Calculated properties

N2 Nb1 Ti1 [P-6m2], (11-20) slab, slab thickness = 7.4 Å | DFT-PBE | average distance from each atom to its closest neighbor 2.055 Å | slab thickness between the outermost nuclei 5.795 Å | closest atom–atom distance 1.952 Å
CdZnTe2 [P3m1], (11-20) surface, 4.5 Å film | DFT-PBE | average distance from each atom to its closest neighbor 2.641 Å | slab thickness between the outermost nuclei 2.917 Å | closest atom–atom distance 2.593 Å
GeSiO4 [C2221], (110) surface, 10.2 Å film | DFT-PBE | average distance from each atom to its closest neighbor 1.668 Å | slab thickness between the outermost nuclei 6.890 Å | closest atom–atom distance 1.631 Å
Ge1 Si1 W1 [Cmcm], (001) slab, slab thickness = 4.6 Å | DFT-PBE | average distance from each atom to its closest neighbor 2.552 Å | slab thickness between the outermost nuclei 3.577 Å | closest atom–atom distance 2.481 Å
InSb [Pmmn], (010) surface, 15.0 Å film | DFT-PBE | average distance from each atom to its closest neighbor 3.035 Å | slab thickness between the outermost nuclei 12.31 Å | closest atom–atom distance 3.001 Å
TiZr, (100) film, about 8 Å thick ({11-20} on the underlying hexagonal axes), with Ga for the outermost Ti | DFT-PBEsol | average distance from each atom to its closest neighbor 2.843 Å | distance between the outermost atomic planes 5.983 Å | distance from a substituted site to the nearest host atom in the film 2.764 Å
ordered MoTe0.5S1.5 [Cm], freestanding sheet, 2L | PBE+D3(BJ) | average distance from each atom to its closest neighbor 2.450 Å | distance between the outermost atomic planes 9.882 Å | average layer spacing d_avg 6.380 Å
Fe1 Li1 N1 [P6_3mc], (11-20) slab, slab thickness = 5.9 Å | DFT-PBEsol (remark: doubtful) | average distance from each atom to its closest neighbor 1.824 Å | slab thickness between the outermost nuclei 4.863 Å | closest atom–atom distance 1.705 Å
Fe1 Mn1 Ni1 Pt1 [P4mm], (110) slab, slab thickness = 9.5 Å | DFT-PBEsol | average distance from each atom to its closest neighbor 2.467 Å | slab thickness between the outermost nuclei 7.972 Å | closest atom–atom distance 2.356 Å
bcc Cr, (111) slab, slab thickness = 4.9 Å | DFT-r2SCAN | average distance from each atom to its closest neighbor 2.218 Å | slab thickness between the outermost nuclei 3.522 Å | closest atom–atom distance 2.178 Å
Cu2 La1 Si2 [I4/mmm], (100) slab, slab thickness = 6.2 Å | DFT-PBEsol | average distance from each atom to its closest neighbor 2.508 Å | slab thickness between the outermost nuclei 4.289 Å | closest atom–atom distance 2.343 Å
ordered Hf0.5Zr0.5N [Pmmn], (100) slab, slab thickness = 6.3 Å | DFT-PBEsol | average distance from each atom to its closest neighbor 2.127 Å | slab thickness between the outermost nuclei 4.648 Å | closest atom–atom distance 2.057 Å
Co1 Mo1 Ti1 [Ima2], (010) slab, slab thickness = 8.8 Å | DFT-PBEsol | average distance from each atom to its closest neighbor 2.434 Å | slab thickness between the outermost nuclei 7.421 Å | closest atom–atom distance 2.346 Å
antifluorite Li2Te [Fm-3m], (311) surface, 11.8 Å film | DFT-PBE | average distance from each atom to its closest neighbor 2.686 Å | slab thickness between the outermost nuclei 10.21 Å | closest atom–atom distance 2.543 Å
ferroelectric orthorhombic HfO2, (010) slab, slab thickness = 5.0 Å | DFT-PBE | average distance from each atom to its closest neighbor 1.998 Å | slab thickness between the outermost nuclei 4.190 Å | closest atom–atom distance 1.951 Å
Al1 Nb1 [Cmmm], (010) slab, slab thickness = 19.3 Å | DFT-PBEsol | average distance from each atom to its closest neighbor 2.769 Å | slab thickness between the outermost nuclei 17.10 Å | closest atom–atom distance 2.769 Å
B4 Th1 W1 [Cmmm], (010) slab, slab thickness = 9.6 Å | DFT-r2SCAN | average distance from each atom to its closest neighbor 2.043 Å | slab thickness between the outermost nuclei 8.684 Å | closest atom–atom distance 1.777 Å
Ruddlesden-Popper Ba2PbO4, (001) slab, slab thickness = 13.3 Å | DFT-PBEsol | average distance from each atom to its closest neighbor 2.309 Å | slab thickness between the outermost nuclei 10.91 Å | closest atom–atom distance 2.128 Å
half-Heusler LiInSn [F-43m], (110) slab, slab thickness = 7.1 Å | DFT-PBEsol | average distance from each atom to its closest neighbor 2.881 Å | slab thickness between the outermost nuclei 5.364 Å | closest atom–atom distance 2.847 Å
B4 MgO, (10-10) slab, slab thickness = 5.7 Å | DFT-PBEsol | average distance from each atom to its closest neighbor 1.898 Å | slab thickness between the outermost nuclei 3.679 Å | closest atom–atom distance 1.886 Å
C1 Hf2 O1 [R-3m], (10-10) slab, slab thickness = 5.6 Å | DFT-PBE | average distance from each atom to its closest neighbor 2.116 Å | slab thickness between the outermost nuclei 4.625 Å | closest atom–atom distance 2.071 Å
CsRbPtCl6 [F-43m], (110) surface, 11.0 Å film | DFT-PBE | average distance from each atom to its closest neighbor 2.614 Å | slab thickness between the outermost nuclei 10.52 Å | closest atom–atom distance 2.338 Å
C1 Cr1 N1 Ti1 [P4/mmm], (110) slab, slab thickness = 8.3 Å | DFT (LDA) (remark: doubtful) | average distance from each atom to its closest neighbor 1.967 Å | slab thickness between the outermost nuclei 6.293 Å | closest atom–atom distance 1.880 Å
Co1 Ni1 Si4 [P4/mmm], (101) slab, slab thickness = 9.2 Å | DFT-PBEsol | average distance from each atom to its closest neighbor 2.288 Å | slab thickness between the outermost nuclei 7.621 Å | closest atom–atom distance 2.262 Å